Calculated properties

[DFT-PBE] ordered Al0.5In0.5 (P4/mmm): near-Fermi-level density of states (DOS, window half-width ≈ 0.4 eV) = 0.437 states/eV per atom
[DFT-PBE] monostrontium ruthenate (SrRuO3) (Cmcm), N at the O position (5-fold site), 8.33% N doping: near-Fermi-level density of states (DOS, window half-width ≈ 0.4 eV) = 0.581 states/eV per atom
[AM05] Ti4InAlC2 (P-6m2), N substituting for C, 1 in 8: near-Fermi-level density of states (DOS, window half-width ≈ 0.4 eV) = 0.374 states/eV per atom
[PBE+D3(BJ)] tungsten vanadium sulfide (WVS4) (P-6m2), Sb at the vanadium position, 1/4 substitution: near-Fermi-level density of states (DOS, window half-width ≈ 0.4 eV) = 0.328 states/eV per atom, cell spin magnetic moment = 0.004 μ_B, maximum atom-resolved spin moment = 0.001 μ_B
[DFT-r2SCAN] millerite (nickel sulphide), neutral Ni-on-S antisite, periodic cell with 30 atoms: near-Fermi-level density of states (DOS, window half-width ≈ 0.4 eV) = 0.542 states/eV per atom
[r²SCAN+rVV10] NbSiC2 (P3m1), P at the C position (site 5 of 6), 1/18 substitution: near-Fermi-level density of states (DOS, window half-width ≈ 0.4 eV) = 0.165 states/eV per atom
[DFT-PBE] PtAsCu6 (Fm-3m): near-Fermi-level density of states (DOS, window half-width ≈ 0.4 eV) = 0.341 states/eV per atom
[DFT-PBE] InBTeF4 (F-43m), Br substituting for Te, 1 in 4 (remark: doubtful: the average over energy may be far from the value at the Fermi level itself, and can even change the other way): near-Fermi-level density of states (DOS, window half-width ≈ 0.4 eV) = 0.138 states/eV per atom
[DFT-r2SCAN] GaAl7 (Cmmm), neutral Ga vacancy, 32-atom cell: near-Fermi-level density of states (DOS, window half-width ≈ 0.4 eV) = 0.377 states/eV per atom
[GFN1-xTB (tight binding)] Si4CGe3 (Amm2) (remark: doubtful: the average over energy may be far from the value at the Fermi level itself, and can even change the other way): near-Fermi-level density of states (DOS, window half-width ≈ 0.4 eV) = 0.160 states/eV per atom
[DFT-PBEsol] B1 gallium monoarsenide (remark: doubtful): near-Fermi-level density of states (DOS, window half-width ≈ 0.4 eV) = 0.485 states/eV per atom
[rev-vdW-DF2] ordered Ni2Ge0.5Si0.5 (Pmn21), Al at the Si position, 1/4 substitution: near-Fermi-level density of states (DOS, window half-width ≈ 0.4 eV) = 0.439 states/eV per atom